DFT results

[GGA-PBEsol] orthorhombic Nb3MoSi2Ge2 (Pmm2): density ρ = 7.539 g/cm³, avg. NN distance rNN = 2.621 angstrom, lattice constant a = 3.090 angstrom, lattice parameter b = 7.976 angstrom, lattice parameter c = 5.148 angstrom, average distance from the Nb site to its 12 nearest neighbors = 2.851 angstrom
[MACE-MPA-0 (machine-learned potential)] tetragonal Ag2GaSn (P4/mmm) (remark: without LO-TO splitting): maximum zone-center phonon frequency (no LO-TO splitting) = 119 cm-1